Calculated properties

Nb2TaVPb4Sb4 in I4mm by GGA-PBEsol -> magnetization M 0.11 μ_B/atom
C2H2N6O4 in P2_1/c, No. 14, at 6 GPa by HSE06+D3(BJ) -> CBM effective mass 4.20 m_0